First-principles data

Within DFT-r2SCAN, Au<sub>Si</sub>–B<sub>Si</sub> in diamond cubic Si [Fd-3m] (charge 0, Cs but nearly C3v symmetry, local vibrational mode: the highest of 2) (remark: the ground state's spin is unsure; another spin is lower in r2SCAN) is found to have a proportion of the vibrational mode's kinetic energy localised on the boron of the defect of 0.78, a squared amplitude of the normalised mass-weighted eigenvector on a Si atom 2.05 Å from the defect B, larger of 2 such values of 0.11, a fraction of the mode's kinetic energy on a Si atom 2.05 Å from the defect's B atom (smaller fraction of 2 such atoms) of 0.09 and an angle of the mode eigenvector to a ⟨110⟩ axis at the defect's boron atom of 4 °. Within DFT-r2SCAN, B<sub>Si</sub>–C<sub>O</sub> in low quartz (SiO<sub>2</sub>) (charge +1, C1 symmetry, local vibrational mode: the 3rd highest of 4) is found to have a proportion of the vibrational mode's kinetic energy localised on the boron of the defect of 0.38, a modal KE fraction (O neighbour, 1.34 Å from defect B) of 0.26, a modal KE fraction (O neighbour, 1.33 Å from defect B) of 0.21, a proportion of the vibrational mode's kinetic energy localised on the carbon of the defect of 0.05, a modal KE fraction (O neighbour, 1.28 Å from defect C) of 0.03 and a tilt of the defect B atom's oscillation direction away from the c-axis of 19 °. Within DFT-r2SCAN, N<sub>O</sub> in alpha-Al<sub>2</sub>O<sub>3</sub> (charge +3, C1 symmetry, local vibrational mode: the only one) (remark: the structure may be metastable in r2SCAN; may lie within the host's longitudinal optical band) is found to have a proportion of the vibrational mode's kinetic energy localised on the nitrogen of the defect of 0.55, a modal KE fraction (O neighbour, 1.48 Å from defect N) of 0.20, a modal KE fraction (O neighbour, 1.51 Å from defect N) of 0.10 and a tilt of the defect N atom's oscillation direction away from the c-axis of 14 °. Within DFT-r2SCAN, C<sub>Si</sub>–Cl<sub>C</sub> in 4H-SiC (4H polytype, charge +3, Cs symmetry, local vibrational mode: the 4th highest of 4, mostly of atoms other than the defect's C, in a phonon gap) is found to have an E<sub>kin</sub>(atom)/E<sub>kin</sub>(mode) for one C at 1.52 Å from the defect C of 0.47, an E<sub>kin</sub>(atom)/E<sub>kin</sub>(mode) for one C at 1.53 Å from the defect C of 0.22 and an E<sub>kin</sub>(atom)/E<sub>kin</sub>(mode) for one C at 1.54 Å from the defect C of 0.05. Within DFT-r2SCAN, V<sub>Hf</sub>–H<sub>i</sub> in baddeleyite-type HfO<sub>2</sub> (charge -1, at a 3-fold site of O, C1 symmetry, local vibrational mode: the highest of 3, mainly a stretch of O-H) (remark: the structure may be metastable in r2SCAN; the structure changed as it relaxed) is found to have a proportion of the vibrational mode's kinetic energy localised on the hydrogen of the defect of 0.94 and a modal KE fraction (O neighbour, 0.97 Å from defect H) of 0.06. P on Si's site next to Ti on Si's site in β-Si3N4 [P63/m] (charge 0, C1 symmetry, local vibrational mode: the only one, mainly a stretch of N-P) was studied in DFT-r2SCAN (remark: may lie within the host's longitudinal optical band), where its modal KE fraction (N neighbour, 1.58 Å from defect P) equals 0.68 and its proportion of the vibrational mode's kinetic energy localised on the phosphorus of the defect equals 0.14. Al<sub>Ga</sub>–F<sub>i</sub> in α-GaN (charge +1, Cs symmetry, local vibrational mode: the 2nd highest of 7) was studied in DFT-r2SCAN (remark: may lie within the host's longitudinal optical band), where its mode kinetic energy fraction on N at 1.85 Å from the defect Al atom (higher value of 2 such neighbors) equals 0.22, its modal KE fraction (N neighbour, 1.87 Å from defect Al) equals 0.19, its proportion of the vibrational mode's kinetic energy localised on the aluminum of the defect equals 0.17, its mode kinetic energy fraction on N at 1.85 Å from the defect Al atom (lower value of 2 such neighbors) equals 0.12, its proportion of the vibrational mode's kinetic energy localised on the fluorine of the defect equals 0.07 and its modal KE fraction (N neighbour, 1.53 Å from defect F) equals 0.02.